gaseous Al(acac)2 (name: bis(acetylacetonato)aluminium) was studied in binary-encounter-Bethe (BEB) theory on G0W0 levels//ωB97X-D3(BJ) (remark: this method missed its lab check), where its peak electron-impact TICS equals 35.0 Å².
Within RPBE at r2SCAN's lattice, substitutional lithium on the indium site in bixbyite In2O3 (C2-symmetric defect with net charge 0) is found to have an average Li–O bond length (4 bonds of the defect Li, 80-site supercell, single k-point) of 2.073 angstrom and a length of the defect's O-O bond from a single-k-point calculation in a supercell of 80 sites of 1.515 angstrom.
An O atom (bonded to 1 In and 2 Ga; 3.59 Å from the defect) at an O vacancy (charge 0; the missing O was bonded to 1 In, 1 Ga and 1 Zn; nearest metals Ga at 1.7 Å, Zn at 1.7 Å, In at 2.9 Å, Ga at 3.1 Å and Ga at 3.2 Å) in amorphous phase of In-Ga-Zn-O with 1:2:1 cation stoichiometry was studied in HSE06 on r2SCAN geometries (remark: such values missed their lab check; a learned potential made the glass; includes a lasting rearrangement of the glass), where its ¹⁷O C_Q equals 4.92 MHz.
Within PBEsol on rescaled r2SCAN geometries, a freestanding 1.07 nm thick membrane with (001) surface orientation, made of orthorhombic TiSi2 [Fddd] (5-atomic-layer slab with an ordered overlayer of 5.1 Cl atoms per nm² adsorbed on its upper surface, axes chosen so that a < b < c) is found to have a DOS at EF per conductor atom of 0.324 states/(eV atom).
an isolated Ni adatom on Al(110) was studied in transition-state theory on RPBE with r2SCAN+rVV10's prefactor (remark: the same calculation in r2SCAN+rVV10 missed its lab check on barriers; the adatom is metastable, as it's lower once it enters or rearranges the surface), where its single-path hopping rate in the most favourable direction at 25 °C equals 140 s⁻¹, its single-path hopping rate in the most favourable direction at 100 °C equals 18000 s⁻¹, its single-path hopping rate in the most favourable direction at 250 °C equals 4.6e+06 s⁻¹ and its single-path hopping rate in the most favourable direction at 400 °C equals 9.8e+07 s⁻¹.
Within ωB97M-V//r2SCAN+rVV10, the reaction Ga(C2H5)2* → GaC2H5* + H* + C2H4(g) (β-hydride elimination; the group's β H atom goes to a surface Ga atom that is three or more bonds from its site) at two bonded surface atoms (Ga-H and Sb-Ga(C2H5)2) on otherwise clean GaSb(110) (1.58 nm² cell) (remark: not checked against measurements) is found to have a forward activation energy of 1.66 eV, a barrier for the back reaction of the adsorbed products of 0.71 eV and an overall activation energy, largest rise from any state to a later one, with desorption included of 1.66 eV.
the pre-reactive complex for the silylation reaction WOF4 + SiH2Cl2 → WO(SiHCl2)F3 + HF in the gas phase (spin singlet) was studied in ωB97M-V//ωB97X-D3(BJ) (remark: not checked against measurements), where its enthalpy minus the summed enthalpies of the isolated reactants, all at 298 K equals -29.2 kJ mol⁻¹.
Within r2SCAN, monoclinic HfO2, space group P21/c, doped with praseodymium (6.25% of cation sites) and containing 1.56% compensating oxygen vacancies (0 GPa, Hf30Pr2O63 quasirandom supercell, single configuration) (remark: not checked against measurements) is found to have an energy referenced to the polar Pca21 structure of -35.3 meV per formula unit.